- Fe4IrNiSi2 (space group P-4m2): DFT (LDA) formation energy -0.35 eV/atom